[PBEsol] P-substituted anatase TiO₂ with 4 of the Ti atoms replaced and 1 removed in every 12 formula units, lowest arrangement found, stress-free, space group P1, the ideal anatase cell's axes a ≤ b, single domain at 0 K and fixed strain (remark: the same calculation in r2SCAN+rVV10 missed its lab check; the anatase cell is partly reconstructed): εr along b between E = −1 and +1 MV/cm = 29.0, electric-field-induced polarisation at 1 MV/cm along the stiffer of +b and −b = 2.32 μC/cm2, ESD at 1 MV/cm along b (stiffer bias polarity) = 1.13 J/cm³, b-axis polarization induced by a 1 MV/cm field of the softer polarity = 2.64 μC/cm2, dielectric energy density at 1 MV/cm applied in the more easily polarised sense of the b axis = 1.35 J/cm³